Simulation summary

| compound | symmetry | system | functional | remark | result |
|---|---|---|---|---|---|
| Mo2SSe3 | P3m1 | neutral Se vacancy (site 2 of 3), 24-atom cell, from the pure elements | MACE-MPA-0+D3(BJ) (machine-learned potential) | - | E_form 2.83 eV |
| Na2Al2SiGe | #99 | Zr_Na center (next to 4 Al, 4 Ge, 4 Na and 1 Si), 1 of 8 replaced | DFT-PBE | - | average DOS within approximately ±0.4 eV of the Fermi level 0.319 states/eV per atom |
| WMoTe4 | P-6m2 | Ta substituting for Mo, under -1.5% of biaxial strain in the (0001) plane, 1 in 4 | rev-vdW-DF2 | - | lattice constant a 3.496 Å; c-axis lattice parameter 14.16 Å; average distance from the dopant site to its 6 nearest neighbors 2.764 Å; ΔV/V (per-atom volumes) -0.061 % |
| Mg2GeSiN4 | #4 | - | HSE06@PBE | - | theoretical bandgap energy 4.66 eV |
| HfZrS3Se | #6 | neutral Se_S center (site 3 of 3), 24-atom host supercell | PBE+D3(BJ) | - | mean outward NN displacement Δr around the defect 0.028 Å; largest host-atom relaxation distance 0.033 Å |
| Fe2PtPd | #123 | - | DFT-PBE | - | lowest optical phonon frequency at Γ (imaginary shown as negative) 84.21 cm⁻¹ |
| PdTeSe | #156 | neutral Te_Pd center, pure-element reservoirs, 27-atom supercell | DFT-r2SCAN | doubtful: it includes the strain energy of another functional's geometry | E_form 1.92 eV |
| RuPdGeSi | #4 | (100) face, film 4.8 angstroms in thickness | PET-MAD-S 1.6 (machine-learned potential) | doubtful: the cells may differ in a second way, such as a distortion that only some of them made, so their differences needn't come from the stated change | surface formation energy 1.44 J m-2 |